DFT-PBEsol gives the (010) face of orthorhombic CoPt₅ (#65) (slab thickness = 17.4 Å) a computed bandgap of 0.0 eV.
DFT (LDA) gives ScPt3Al2 (P63/mmc) a computed bandgap of 0.0 eV.
r2SCAN+D3(BJ) gives a sheet of BiIn2SbTe6 (Pm) (2 layers) a computed bandgap of 0.2 eV.
hybrid DFT (HSE06) gives the (112̄0) face of rhombohedral LaFe₂Si (#166) (slab thickness = 4.0 Å) a computed bandgap of 0.0 eV.
HISS predicts that tetragonal Y₂Co₂Ga (#127) (remark: doubtful: it relaxed to a cell whose proportions differ from the given one's by over 8%) has a computed bandgap of 0.0 eV.
hybrid DFT (HSE06) predicts that the (010) face of orthorhombic Mg₃Ga₂Al (#72) (slab thickness = 14.2 Å) has a computed bandgap of 0.0 eV.
optB86b-vdW predicts that ScAgGe (P-62m) has a computed bandgap of 0.0 eV.
DFT-PBEsol predicts that the (010) surface of Ga5AlN3Sb3 (Cm) (16.7 Å film) has a computed bandgap of 0.5 eV.